Relaxed structures from a DFT study of Mo on Ta's site at the 1/2⟨111⟩ 71° mixed dislocation in Ta (Im-3m)

They can include metastable forms and reference structures, such as a clean host or a free molecule. Learned potentials proposed many of the starting structures, and made any amorphous part.

The defect in the dipole's cell (MoTa413), relaxed in PBEsol with the first 216 atoms held:
414
Lattice="30.8487 0 -0.4737 1.2608 27.9065 0.4453 0 0 8.5265" pbc="T T T"
Ta 22.343 0.929 -0.163
Ta 18.21 3.347 -0.18
Ta 26.488 3.178 -0.105
Ta 22.396 5.496 -0.124
Ta 30.56 5.538 -0.113
Ta 18.468 7.927 -0.065
Ta 30.692 1.021 -0.037
Ta 14.782 10.532 0.032
Ta 14.874 15.332 0.028
Ta 7.152 10.682 0.148
Ta 10.999 13.112 0.087
Ta 7.092 15.407 0.147
Ta 3.541 8.005 0.234
Ta 10.897 8.396 0.165
Ta 19.362 26.751 0.205
Ta 4.018 3.467 0.433
Ta 8.194 5.916 0.442
Ta 8.321 1.388 0.553
Ta 16.731 1.161 0.71
Ta 12.544 3.618 0.685
Ta 25.116 0.891 0.83
Ta 20.988 3.244 0.791
Ta 25.112 5.465 0.83
Ta 16.938 5.655 0.817
Ta 29.246 3.231 0.864
Ta 13.34 8.198 1.018
Ta 13.573 13.009 0.996
Ta 13.613 17.757 0.997
Ta 9.647 20.142 1.04
Ta 13.698 22.417 1.038
Ta 9.606 24.735 1.019
Ta 5.402 26.893 0.951
Ta 6.077 8.172 1.098
Ta 9.707 10.812 1.052
Ta 9.69 15.467 1.05
Ta 13.751 26.983 1.077
Ta 2.459 5.63 1.303
Ta 2.677 1.157 1.415
Ta 6.875 3.611 1.431
Ta 11.108 1.388 1.567
Ta 19.551 1.027 1.691
Ta 15.388 3.482 1.689
Ta 11.217 5.923 1.664
Ta 27.891 0.925 1.821
Ta 23.741 3.183 1.763
Ta 27.831 5.48 1.782
Ta 19.676 5.563 1.765
Ta 15.867 8.04 1.885
Ta 8.526 8.387 1.937
Ta 8.203 26.988 1.936
Ta 12.26 10.707 1.957
Ta 8.401 13.1 2.016
Ta 12.291 15.434 1.957
Ta 8.356 17.796 2.011
Ta 12.322 20.127 1.968
Ta 8.263 22.433 1.974
Ta 12.353 24.729 1.994
Ta 16.543 26.885 2.065
Ta 1.184 3.33 2.306
Ta 5.258 5.752 2.266
Ta 5.515 1.293 2.397
Ta 9.711 3.66 2.478
Ta 13.907 1.295 2.568
Ta 22.343 0.929 2.68
Ta 26.488 3.178 2.737
Ta 18.21 3.347 2.662
Ta 22.396 5.496 2.718
Ta 30.56 5.538 2.73
Ta 14.147 5.773 2.69
Ta 30.692 1.021 2.806
Ta 18.468 7.927 2.778
Ta 2.568 26.757 2.815
Ta 14.782 10.532 2.874
Ta 10.998 13.112 2.929
Ta 14.874 15.332 2.871
Ta 10.988 17.809 2.925
Ta 14.983 20.069 2.899
Ta 10.982 22.448 2.926
Ta 6.848 24.683 2.892
Ta 10.978 27.022 2.926
Ta 10.897 8.396 3.007
Ta 7.152 10.682 2.99
Ta 7.092 15.407 2.989
Ta 6.974 20.103 2.959
Ta 15.106 24.668 2.965
Ta 19.362 26.751 3.047
Ta 3.541 8.005 3.076
Ta 4.018 3.467 3.275
Ta 8.194 5.916 3.284
Ta 8.321 1.388 3.396
Ta 12.544 3.618 3.527
Ta 16.731 1.161 3.552
Ta 20.988 3.244 3.633
Ta 25.116 0.891 3.672
Ta 29.246 3.231 3.706
Ta 25.112 5.465 3.672
Ta 16.938 5.655 3.659
Ta 13.573 13.009 3.838
Ta 13.613 17.757 3.839
Ta 5.402 26.893 3.793
Ta 6.078 8.172 3.94
Ta 13.341 8.199 3.86
Ta 9.707 10.812 3.894
Ta 9.69 15.466 3.893
Ta 9.647 20.142 3.882
Ta 13.698 22.417 3.88
Ta 9.606 24.735 3.861
Ta 13.751 26.983 3.919
Ta 2.459 5.63 4.145
Ta 2.677 1.157 4.257
Ta 6.875 3.611 4.273
Ta 11.108 1.388 4.409
Ta 19.551 1.027 4.533
Ta 15.388 3.482 4.531
Ta 11.216 5.923 4.506
Ta 23.74 3.183 4.605
Ta 27.831 5.48 4.624
Ta 19.676 5.563 4.607
Ta 27.891 0.925 4.663
Ta 15.867 8.04 4.727
Ta 8.527 8.387 4.779
Ta 12.26 10.707 4.799
Ta 12.291 15.434 4.799
Ta 12.322 20.127 4.81
Ta 8.263 22.433 4.816
Ta 12.353 24.729 4.836
Ta 8.203 26.988 4.778
Ta 8.401 13.1 4.858
Ta 8.356 17.796 4.853
Ta 16.543 26.885 4.907
Ta 1.184 3.33 5.148
Ta 5.258 5.752 5.108
Ta 5.515 1.293 5.239
Ta 9.711 3.66 5.32
Ta 13.907 1.295 5.41
Ta 22.343 0.929 5.522
Ta 18.21 3.347 5.504
Ta 14.147 5.773 5.532
Ta 30.692 1.021 5.648
Ta 26.488 3.178 5.58
Ta 22.396 5.496 5.561
Ta 30.56 5.538 5.572
Ta 18.468 7.927 5.62
Ta 14.782 10.532 5.716
Ta 14.874 15.332 5.713
Ta 14.984 20.069 5.741
Ta 6.848 24.683 5.734
Ta 2.568 26.757 5.657
Ta 10.897 8.396 5.849
Ta 7.152 10.682 5.833
Ta 10.999 13.113 5.771
Ta 7.092 15.407 5.831
Ta 10.988 17.809 5.767
Ta 6.974 20.103 5.801
Ta 10.982 22.448 5.768
Ta 15.106 24.668 5.807
Ta 10.978 27.022 5.768
Ta 3.541 8.005 5.918
Ta 19.362 26.751 5.889
Ta 4.018 3.467 6.117
Ta 8.194 5.916 6.127
Ta 8.321 1.388 6.238
Ta 16.731 1.161 6.394
Ta 12.544 3.618 6.369
Ta 25.116 0.891 6.514
Ta 20.988 3.244 6.476
Ta 29.246 3.231 6.548
Ta 25.112 5.465 6.514
Ta 16.938 5.655 6.501
Ta 5.402 26.893 6.635
Ta 13.341 8.198 6.702
Ta 9.707 10.812 6.736
Ta 13.573 13.009 6.68
Ta 9.69 15.467 6.735
Ta 13.613 17.757 6.681
Ta 9.647 20.142 6.724
Ta 13.698 22.417 6.722
Ta 9.606 24.735 6.703
Ta 6.077 8.172 6.782
Ta 13.751 26.983 6.761
Ta 2.459 5.63 6.987
Ta 2.677 1.157 7.099
Ta 6.875 3.611 7.115
Ta 11.108 1.388 7.251
Ta 11.217 5.923 7.347
Ta 19.551 1.027 7.376
Ta 23.741 3.183 7.447
Ta 15.388 3.482 7.373
Ta 19.676 5.563 7.45
Ta 27.891 0.925 7.506
Ta 27.831 5.48 7.467
Ta 15.867 8.04 7.57
Ta 8.527 8.387 7.621
Ta 12.26 10.707 7.641
Ta 12.291 15.434 7.642
Ta 8.203 26.988 7.62
Ta 8.401 13.1 7.7
Ta 8.356 17.796 7.695
Ta 12.322 20.127 7.653
Ta 8.263 22.433 7.659
Ta 12.353 24.729 7.678
Ta 16.543 26.885 7.75
Ta 1.184 3.33 7.99
Ta 5.258 5.752 7.95
Ta 5.515 1.293 8.081
Ta 9.712 3.66 8.162
Ta 13.907 1.295 8.252
Ta 14.147 5.772 8.374
Ta 2.568 26.757 8.5
Ta 10.988 17.809 8.61
Ta 6.974 20.103 8.643
Ta 14.983 20.069 8.584
Ta 10.982 22.448 8.611
Ta 6.848 24.683 8.577
Ta 15.106 24.668 8.65
Ta 10.978 27.022 8.611
Ta 30.351 10.197 -0.19
Ta 30.256 14.945 -0.202
Ta 26.446 7.774 -0.126
Ta 22.482 10.158 -0.084
Ta 26.402 12.461 -0.136
Ta 22.527 14.904 -0.078
Ta 18.662 12.715 -0.026
Ta 19.157 22.255 0.097
Ta 3.278 12.801 0.209
Ta 23.553 24.289 0.229
Ta 27.772 26.522 0.362
Ta 27.896 21.99 0.468
Ta 28.892 17.224 0.744
Ta 25.201 19.473 0.743
Ta 29.118 7.812 0.798
Ta 25.105 10.109 0.831
Ta 28.999 12.51 0.766
Ta 25.113 14.843 0.812
Ta 21.11 7.844 0.857
Ta 17.313 10.374 0.935
Ta 21.222 12.581 0.886
Ta 17.433 15.199 0.94
Ta 21.313 17.379 0.878
Ta 17.626 19.985 0.979
Ta 5.533 22.375 1.027
Ta 1.225 24.444 0.956
Ta 5.828 12.969 1.111
Ta 5.74 17.719 1.105
Ta 21.949 22.136 1.067
Ta 17.884 24.564 1.094
Ta 2.084 10.32 1.183
Ta 1.959 15.118 1.179
Ta 1.698 19.905 1.152
Ta 22.188 26.615 1.189
Ta 26.382 24.247 1.28
Ta 30.578 26.62 1.36
Ta 30.832 22.157 1.491
Ta 27.736 10.123 1.746
Ta 31.456 17.423 1.671
Ta 23.772 7.787 1.788
Ta 19.881 10.25 1.843
Ta 23.807 12.49 1.793
Ta 27.695 14.803 1.752
Ta 19.976 15.052 1.85
Ta 23.817 17.203 1.819
Ta 27.561 19.54 1.823
Ta 16.119 12.861 1.907
Ta 16.215 17.661 1.914
Ta 20.227 19.87 1.872
Ta 4.06 24.583 1.925
Ta 4.316 20.025 2.042
Ta 16.418 22.349 1.992
Ta 4.625 10.49 2.079
Ta 0.725 12.639 2.148
Ta 4.514 15.277 2.081
Ta 24.885 21.969 2.088
Ta 20.707 24.429 2.067
Ta 0.925 7.889 2.188
Ta 24.986 26.521 2.19
Ta 29.219 24.3 2.326
Ta 30.261 14.95 2.64
Ta 26.446 7.774 2.715
Ta 30.352 10.194 2.653
Ta 26.4 12.452 2.707
Ta 26.382 17.104 2.674
Ta 22.752 19.711 2.744
Ta 30.016 19.733 2.654
Ta 22.482 10.159 2.757
Ta 18.662 12.714 2.816
Ta 22.521 14.9 2.764
Ta 18.78 17.539 2.823
Ta 2.785 22.283 2.927
Ta 19.156 22.256 2.94
Ta 3.279 12.8 3.05
Ta 3.153 17.594 3.045
Ta 23.552 24.289 3.07
Ta 27.772 26.523 3.204
Ta 27.909 21.997 3.322
Ta 29.118 7.811 3.64
Ta 29 12.509 3.612
Ta 28.932 17.232 3.598
Ta 25.197 19.51 3.586
Ta 21.11 7.845 3.699
Ta 25.105 10.106 3.671
Ta 21.219 12.58 3.727
Ta 25.096 14.81 3.665
Ta 21.309 17.378 3.731
Ta 17.313 10.373 3.777
Ta 17.432 15.199 3.782
Ta 17.624 19.986 3.821
Ta 1.226 24.446 3.798
Ta 5.738 17.719 3.946
Ta 21.943 22.138 3.908
Ta 5.533 22.375 3.869
Ta 17.884 24.565 3.936
Ta 2.086 10.319 4.025
Ta 5.829 12.969 3.954
Ta 1.963 15.113 4.02
Ta 1.702 19.909 3.994
Ta 22.187 26.616 4.03
Ta 26.382 24.252 4.121
Ta 30.578 26.62 4.203
Ta 30.838 22.16 4.334
Ta 31.466 17.422 4.513
Ta 23.772 7.785 4.63
Ta 27.736 10.12 4.59
Ta 23.802 12.481 4.639
Ta 27.688 14.823 4.588
Ta 19.88 10.251 4.686
Ta 16.119 12.861 4.749
Ta 19.974 15.049 4.694
Ta 23.839 17.206 4.651
Ta 27.561 19.52 4.667
Ta 20.226 19.872 4.715
Ta 16.214 17.661 4.757
Ta 16.418 22.349 4.834
Ta 4.06 24.583 4.767
Ta 4.625 10.49 4.921
Ta 4.515 15.277 4.924
Ta 4.319 20.026 4.885
Ta 24.868 21.989 4.928
Ta 20.706 24.43 4.91
Ta 0.924 7.889 5.03
Ta 0.728 12.636 4.99
Ta 24.986 26.522 5.032
Ta 29.216 24.297 5.17
Ta 30.351 10.199 5.495
Ta 26.404 12.452 5.546
Ta 30.261 14.941 5.483
Ta 30.013 19.739 5.495
Ta 26.446 7.774 5.559
Ta 22.481 10.154 5.599
Ta 22.521 14.909 5.606
Ta 26.389 17.104 5.577
Ta 22.749 19.705 5.585
Ta 18.661 12.713 5.659
Ta 18.784 17.538 5.665
Ta 2.785 22.283 5.77
Ta 19.156 22.256 5.783
Ta 3.278 12.801 5.893
Ta 3.157 17.595 5.887
Ta 23.55 24.292 5.914
Ta 27.772 26.522 6.046
Ta 27.892 21.977 6.163
Ta 28.955 17.229 6.431
Ta 25.198 19.53 6.43
Ta 21.11 7.845 6.541
Ta 29.118 7.813 6.482
Ta 25.105 10.11 6.515
Ta 28.994 12.518 6.458
Ta 25.089 14.79 6.501
Ta 17.313 10.373 6.62
Ta 21.222 12.583 6.569
Ta 17.433 15.199 6.625
Ta 21.32 17.378 6.573
Ta 1.225 24.445 6.641
Ta 17.626 19.984 6.663
Ta 5.533 22.375 6.711
Ta 5.828 12.969 6.796
Ta 5.737 17.718 6.789
Ta 1.701 19.906 6.838
Ta 21.949 22.135 6.75
Ta 17.884 24.564 6.778
Ta 2.085 10.318 6.868
Ta 1.96 15.116 6.864
Ta 22.187 26.616 6.873
Ta 26.382 24.247 6.962
Ta 30.577 26.618 7.044
Ta 30.831 22.157 7.175
Ta 27.735 10.123 7.43
Ta 27.671 14.857 7.441
Ta 31.462 17.423 7.366
Ta 23.772 7.787 7.472
Ta 19.881 10.252 7.527
Ta 23.803 12.481 7.485
Ta 19.978 15.054 7.534
Ta 23.88 17.199 7.506
Ta 27.559 19.483 7.51
Ta 16.119 12.861 7.591
Ta 16.212 17.662 7.598
Ta 20.23 19.868 7.557
Ta 4.059 24.583 7.609
Ta 4.317 20.025 7.727
Ta 16.418 22.349 7.676
Ta 4.625 10.49 7.764
Ta 0.725 12.637 7.831
Ta 4.514 15.277 7.766
Ta 24.882 21.982 7.782
Ta 20.707 24.428 7.752
Ta 0.925 7.888 7.872
Ta 24.986 26.521 7.874
Ta 29.215 24.297 8.011
Ta 30.005 19.737 8.34
Mo 26.386 17.111 8.389
Ta 22.76 19.709 8.426
Ta 18.782 17.539 8.507
Ta 2.784 22.282 8.612
Ta 3.155 17.595 8.73

The defect in the dipole's cell (MoTa413), relaxed in PBEsol with the first 225 atoms held:
414
Lattice="30.8487 0 -0.4737 1.2608 27.9065 0.4453 0 0 8.5265" pbc="T T T"
Ta 22.343 0.929 -0.163
Ta 18.21 3.347 -0.18
Ta 26.488 3.178 -0.105
Ta 18.468 7.927 -0.065
Ta 30.692 1.021 -0.037
Ta 14.782 10.532 0.032
Ta 14.874 15.332 0.028
Ta 10.999 13.112 0.087
Ta 10.897 8.396 0.165
Ta 19.362 26.751 0.205
Ta 4.018 3.467 0.433
Ta 8.194 5.916 0.442
Ta 27.772 26.525 0.362
Ta 8.321 1.388 0.553
Ta 16.731 1.161 0.71
Ta 12.544 3.618 0.685
Ta 25.116 0.891 0.83
Ta 20.988 3.244 0.791
Ta 16.938 5.655 0.817
Ta 29.246 3.231 0.864
Ta 13.34 8.198 1.018
Ta 13.573 13.009 0.996
Ta 13.613 17.757 0.997
Ta 9.647 20.142 1.04
Ta 5.534 22.376 1.026
Ta 13.698 22.417 1.038
Ta 9.606 24.735 1.019
Ta 5.402 26.893 0.951
Ta 6.077 8.172 1.098
Ta 9.707 10.812 1.052
Ta 9.69 15.467 1.05
Ta 17.883 24.565 1.094
Ta 13.751 26.983 1.077
Ta 22.186 26.617 1.19
Ta 2.677 1.157 1.415
Ta 6.875 3.611 1.431
Ta 30.578 26.621 1.361
Ta 11.108 1.388 1.567
Ta 19.551 1.027 1.691
Ta 15.388 3.482 1.689
Ta 11.217 5.923 1.664
Ta 27.891 0.925 1.821
Ta 23.741 3.183 1.763
Ta 19.676 5.563 1.765
Ta 15.867 8.04 1.885
Ta 8.526 8.387 1.937
Ta 16.119 12.861 1.906
Ta 16.213 17.662 1.913
Ta 4.061 24.584 1.924
Ta 8.203 26.988 1.936
Ta 12.26 10.707 1.957
Ta 8.401 13.1 2.016
Ta 12.291 15.434 1.957
Ta 8.356 17.796 2.011
Ta 12.322 20.127 1.968
Ta 16.417 22.349 1.992
Ta 8.263 22.433 1.974
Ta 12.353 24.729 1.994
Ta 20.705 24.43 2.068
Ta 16.543 26.885 2.065
Ta 24.985 26.524 2.191
Ta 1.184 3.33 2.306
Ta 5.258 5.752 2.266
Ta 5.515 1.293 2.397
Ta 9.711 3.66 2.478
Ta 13.907 1.295 2.568
Ta 22.343 0.929 2.68
Ta 26.488 3.178 2.737
Ta 18.21 3.347 2.662
Ta 14.147 5.773 2.69
Ta 30.692 1.021 2.806
Ta 18.468 7.927 2.778
Ta 2.568 26.757 2.815
Ta 14.782 10.532 2.874
Ta 10.998 13.112 2.929
Ta 14.874 15.332 2.871
Ta 10.988 17.809 2.925
Ta 14.983 20.069 2.899
Ta 10.982 22.448 2.926
Ta 6.848 24.683 2.892
Ta 10.978 27.022 2.926
Ta 10.897 8.396 3.007
Ta 6.974 20.103 2.959
Ta 15.106 24.668 2.965
Ta 19.362 26.751 3.047
Ta 27.772 26.525 3.204
Ta 4.018 3.467 3.275
Ta 8.194 5.916 3.284
Ta 8.321 1.388 3.396
Ta 12.544 3.618 3.527
Ta 16.731 1.161 3.552
Ta 20.988 3.244 3.633
Ta 25.116 0.891 3.672
Ta 29.246 3.231 3.706
Ta 16.938 5.655 3.659
Ta 13.573 13.009 3.838
Ta 13.613 17.757 3.839
Ta 5.402 26.893 3.793
Ta 6.078 8.172 3.94
Ta 13.341 8.199 3.86
Ta 9.707 10.812 3.894
Ta 9.69 15.466 3.893
Ta 9.647 20.142 3.882
Ta 5.534 22.376 3.869
Ta 13.698 22.417 3.88
Ta 17.883 24.565 3.937
Ta 9.606 24.735 3.861
Ta 13.751 26.983 3.919
Ta 22.186 26.617 4.032
Ta 30.578 26.621 4.203
Ta 2.677 1.157 4.257
Ta 6.875 3.611 4.273
Ta 11.108 1.388 4.409
Ta 19.551 1.027 4.533
Ta 15.388 3.482 4.531
Ta 11.216 5.923 4.506
Ta 23.74 3.183 4.605
Ta 19.676 5.563 4.607
Ta 27.891 0.925 4.663
Ta 15.867 8.04 4.727
Ta 16.119 12.861 4.748
Ta 8.527 8.387 4.779
Ta 12.26 10.707 4.799
Ta 12.291 15.434 4.799
Ta 16.213 17.662 4.755
Ta 12.322 20.127 4.81
Ta 16.417 22.349 4.834
Ta 8.263 22.433 4.816
Ta 4.061 24.584 4.767
Ta 12.353 24.729 4.836
Ta 8.203 26.988 4.778
Ta 8.401 13.1 4.858
Ta 8.356 17.796 4.853
Ta 20.705 24.43 4.911
Ta 16.543 26.885 4.907
Ta 24.985 26.524 5.033
Ta 1.184 3.33 5.148
Ta 5.258 5.752 5.108
Ta 5.515 1.293 5.239
Ta 9.711 3.66 5.32
Ta 13.907 1.295 5.41
Ta 22.343 0.929 5.522
Ta 18.21 3.347 5.504
Ta 14.147 5.773 5.532
Ta 30.692 1.021 5.648
Ta 26.488 3.178 5.58
Ta 18.468 7.927 5.62
Ta 14.782 10.532 5.716
Ta 14.874 15.332 5.713
Ta 14.984 20.069 5.741
Ta 6.848 24.683 5.734
Ta 2.568 26.757 5.657
Ta 10.897 8.396 5.849
Ta 10.999 13.113 5.771
Ta 10.988 17.809 5.767
Ta 6.974 20.103 5.801
Ta 10.982 22.448 5.768
Ta 15.106 24.668 5.807
Ta 10.978 27.022 5.768
Ta 19.362 26.751 5.889
Ta 27.772 26.525 6.046
Ta 4.018 3.467 6.117
Ta 8.194 5.916 6.127
Ta 8.321 1.388 6.238
Ta 16.731 1.161 6.394
Ta 12.544 3.618 6.369
Ta 25.116 0.891 6.514
Ta 20.988 3.244 6.476
Ta 29.246 3.231 6.548
Ta 16.938 5.655 6.501
Ta 5.402 26.893 6.635
Ta 13.341 8.198 6.702
Ta 9.707 10.812 6.736
Ta 13.573 13.009 6.68
Ta 9.69 15.467 6.735
Ta 13.613 17.757 6.681
Ta 9.647 20.142 6.724
Ta 5.534 22.376 6.711
Ta 13.698 22.417 6.722
Ta 9.606 24.735 6.703
Ta 6.077 8.172 6.782
Ta 17.883 24.565 6.779
Ta 13.751 26.983 6.761
Ta 22.186 26.617 6.874
Ta 30.578 26.621 7.045
Ta 2.677 1.157 7.099
Ta 6.875 3.611 7.115
Ta 11.108 1.388 7.251
Ta 11.217 5.923 7.347
Ta 19.551 1.027 7.376
Ta 23.741 3.183 7.447
Ta 15.388 3.482 7.373
Ta 19.676 5.563 7.45
Ta 27.891 0.925 7.506
Ta 15.867 8.04 7.57
Ta 8.527 8.387 7.621
Ta 12.26 10.707 7.641
Ta 16.119 12.861 7.591
Ta 12.291 15.434 7.642
Ta 16.213 17.662 7.598
Ta 4.061 24.584 7.609
Ta 8.203 26.988 7.62
Ta 8.401 13.1 7.7
Ta 8.356 17.796 7.695
Ta 12.322 20.127 7.653
Ta 16.417 22.349 7.676
Ta 8.263 22.433 7.659
Ta 12.353 24.729 7.678
Ta 16.543 26.885 7.75
Ta 20.705 24.43 7.752
Ta 24.985 26.524 7.874
Ta 1.184 3.33 7.99
Ta 5.258 5.752 7.95
Ta 5.515 1.293 8.081
Ta 9.712 3.66 8.162
Ta 13.907 1.295 8.252
Ta 14.147 5.772 8.374
Ta 2.568 26.757 8.5
Ta 10.988 17.809 8.61
Ta 6.974 20.103 8.643
Ta 14.983 20.069 8.584
Ta 10.982 22.448 8.611
Ta 6.848 24.683 8.577
Ta 15.106 24.668 8.65
Ta 10.978 27.022 8.611
Ta 30.351 10.198 -0.191
Ta 22.396 5.496 -0.124
Ta 30.558 5.54 -0.112
Ta 26.447 7.776 -0.126
Ta 22.483 10.157 -0.084
Ta 26.42 12.484 -0.149
Ta 22.524 14.902 -0.087
Ta 18.661 12.712 -0.026
Ta 7.151 10.682 0.148
Ta 19.156 22.256 0.097
Ta 3.539 8.006 0.234
Ta 3.275 12.804 0.208
Ta 23.551 24.293 0.23
Ta 27.902 21.994 0.471
Ta 25.197 19.503 0.743
Ta 25.112 5.466 0.83
Ta 29.119 7.816 0.799
Ta 25.11 10.113 0.826
Ta 29.006 12.493 0.784
Ta 25.08 14.798 0.845
Ta 28.947 17.246 0.777
Ta 21.11 7.843 0.857
Ta 17.313 10.373 0.936
Ta 21.222 12.582 0.885
Ta 17.434 15.198 0.94
Ta 21.313 17.376 0.881
Ta 17.625 19.985 0.978
Ta 1.226 24.445 0.956
Ta 5.828 12.969 1.111
Ta 5.737 17.718 1.104
Ta 21.946 22.139 1.065
Ta 2.082 10.322 1.185
Ta 1.952 15.112 1.173
Ta 1.701 19.905 1.154
Ta 2.458 5.63 1.303
Ta 26.382 24.251 1.279
Ta 30.836 22.161 1.493
Ta 27.734 10.12 1.748
Ta 27.689 14.812 1.708
Ta 31.466 17.417 1.675
Ta 27.831 5.482 1.782
Ta 23.773 7.789 1.787
Ta 19.881 10.251 1.842
Ta 23.803 12.476 1.801
Ta 23.834 17.203 1.801
Ta 27.563 19.528 1.82
Ta 19.973 15.05 1.851
Ta 20.227 19.869 1.87
Ta 4.318 20.025 2.042
Ta 4.625 10.49 2.079
Ta 0.727 12.644 2.146
Ta 4.511 15.276 2.081
Ta 24.88 21.984 2.092
Ta 0.925 7.888 2.189
Ta 29.218 24.302 2.326
Ta 30.254 14.944 2.636
Ta 22.397 5.497 2.718
Ta 30.559 5.538 2.73
Ta 26.446 7.772 2.714
Ta 30.352 10.198 2.655
Ta 26.405 12.453 2.699
Ta 26.389 17.095 2.697
Ta 22.751 19.711 2.736
Ta 30.015 19.737 2.659
Ta 22.48 10.155 2.757
Ta 18.66 12.712 2.816
Ta 22.52 14.901 2.764
Ta 18.78 17.538 2.821
Ta 2.786 22.283 2.928
Ta 19.156 22.256 2.939
Ta 7.151 10.683 2.991
Ta 3.279 12.799 3.049
Ta 7.09 15.407 2.988
Ta 3.157 17.595 3.044
Ta 3.541 8.005 3.076
Ta 23.551 24.292 3.072
Ta 27.902 21.999 3.315
Ta 29.118 7.812 3.643
Ta 28.996 12.515 3.62
Ta 28.938 17.227 3.614
Ta 25.192 19.511 3.589
Ta 25.112 5.464 3.672
Ta 21.109 7.844 3.699
Ta 25.105 10.106 3.672
Ta 21.219 12.579 3.73
Ta 25.101 14.801 3.677
Ta 21.311 17.379 3.726
Ta 17.312 10.373 3.777
Ta 17.434 15.198 3.784
Ta 17.625 19.985 3.82
Ta 1.226 24.445 3.799
Ta 5.74 17.719 3.947
Ta 21.947 22.138 3.909
Ta 2.086 10.319 4.028
Ta 5.829 12.969 3.954
Ta 1.962 15.113 4.016
Ta 1.703 19.908 3.997
Ta 2.458 5.631 4.146
Ta 26.382 24.253 4.122
Ta 30.833 22.156 4.334
Ta 31.464 17.423 4.516
Ta 27.83 5.482 4.626
Ta 23.771 7.784 4.628
Ta 27.739 10.121 4.587
Ta 23.802 12.485 4.643
Ta 27.691 14.818 4.614
Ta 23.832 17.196 4.643
Ta 19.88 10.25 4.686
Ta 19.977 15.049 4.692
Ta 27.565 19.527 4.658
Ta 20.226 19.87 4.713
Ta 4.624 10.491 4.922
Ta 4.514 15.278 4.922
Ta 4.317 20.024 4.885
Ta 24.879 21.988 4.934
Ta 0.923 7.892 5.031
Ta 0.725 12.635 4.988
Ta 29.219 24.3 5.168
Ta 30.346 10.206 5.501
Ta 26.397 12.433 5.535
Ta 30.274 14.946 5.468
Ta 26.38 17.116 5.533
Ta 30.014 19.731 5.506
Ta 22.396 5.497 5.561
Ta 30.559 5.54 5.572
Ta 26.446 7.777 5.558
Ta 22.483 10.158 5.6
Ta 22.529 14.9 5.609
Ta 22.752 19.707 5.579
Ta 18.661 12.713 5.658
Ta 18.783 17.538 5.663
Ta 7.151 10.683 5.833
Ta 7.089 15.406 5.831
Ta 2.785 22.284 5.77
Ta 19.156 22.256 5.782
Ta 3.539 8.005 5.918
Ta 3.276 12.803 5.893
Ta 3.154 17.592 5.889
Ta 23.55 24.293 5.914
Ta 27.902 21.994 6.159
Ta 25.195 19.516 6.433
Ta 25.113 5.466 6.514
Ta 21.11 7.845 6.542
Ta 29.118 7.815 6.483
Ta 25.105 10.105 6.518
Ta 28.977 12.552 6.471
Ta 25.147 14.8 6.53
Ta 28.922 17.198 6.459
Ta 17.313 10.373 6.62
Ta 21.223 12.582 6.57
Ta 17.432 15.199 6.624
Ta 21.314 17.374 6.568
Ta 1.227 24.446 6.64
Ta 17.625 19.985 6.663
Ta 5.827 12.969 6.796
Ta 5.738 17.719 6.789
Ta 1.701 19.906 6.839
Ta 21.947 22.137 6.75
Ta 2.082 10.321 6.868
Ta 1.957 15.113 6.868
Ta 2.458 5.63 6.988
Ta 26.383 24.252 6.963
Ta 30.837 22.161 7.175
Ta 27.736 10.129 7.431
Mo 27.688 14.819 7.425
Ta 31.455 17.42 7.359
Ta 27.831 5.482 7.467
Ta 23.773 7.787 7.472
Ta 19.881 10.251 7.527
Ta 23.81 12.482 7.485
Ta 19.976 15.049 7.535
Ta 23.841 17.2 7.485
Ta 27.566 19.515 7.502
Ta 20.228 19.869 7.555
Ta 4.317 20.024 7.728
Ta 4.624 10.491 7.764
Ta 0.719 12.639 7.831
Ta 4.512 15.277 7.765
Ta 24.88 21.987 7.778
Ta 0.924 7.891 7.873
Ta 29.218 24.301 8.011
Ta 30.206 14.939 8.307
Ta 30.013 19.744 8.34
Ta 26.406 17.061 8.375
Ta 22.755 19.711 8.422
Ta 18.782 17.538 8.506
Ta 2.785 22.282 8.612
Ta 7.092 15.407 8.673
Ta 3.152 17.59 8.73
